Computed values

According to r2SCAN+rVV10, F-43m CdSe(110) on F-43m CdS(110) (remark: this method missed its lab check) has a conduction band lineup (CdSe measured from CdS) of -0.07 eV.